{"formula": "anatase titanium dioxide", "case": "substitutional Co on the Ti site (Co(Ti)), charge 0, spin 1/2, about C2v symmetry, nucleus: Ti with 6 O at 1.92 to 2.00 Å, 3.03 Å from the atom with the most spin, mean of 2 alike", "xc": "PBEsol on HSE06 geometries", "remark": "not checked against measurements; a lower, rearranged state exists", "⁴⁷Ti quadrupolar coupling constant [MHz]": -10.9}
{"formula": "antiferrodistortive strontium titanate", "case": "substitutional Os on the Ti site (Os(Ti)), charge -1, spin 1/2, about C4h symmetry, nucleus: Ti with 6 O at 1.90 to 1.99 Å, 3.89 Å from the atom with the most spin, mean of 4 alike", "xc": "HSE06", "remark": "not checked against measurements; some of the distortion may be the host's own", "⁴⁷Ti quadrupolar coupling constant [MHz]": 5.19, "asymmetry of the EFG tensor": 0.69}
{"formula": "orthorhombic hafnium oxide", "sg": "#29", "case": "substitutional Ti on the Hf site (Ti(Hf)), charge -2, spin 1, about C1 symmetry, nucleus: Ti with 7 O at 2.15 to 2.40 Å, part of the defect and with the most spin", "xc": "PBEsol on HSE06 geometries", "remark": "not checked against measurements; the electron may be partly the host's own", "⁴⁷Ti quadrupolar coupling constant [MHz]": -25.1}
{"formula": "β-gallium oxide", "sg": "#12", "case": "Si-Ti pair (Si(Ga)–Ti(Ga)), charge +1, spin 1/2, on the Ga site with 4 O at a mean 1.84 Å and the Ga site with 6 O at a mean 2.00 Å, about Cs symmetry, nucleus: Ti with 6 O at 1.96 to 2.14 Å, part of the defect and with the most spin", "xc": "r2SCAN on HSE06 geometries", "remark": "not checked against measurements", "⁴⁷Ti quadrupolar coupling constant [MHz]": 40.2}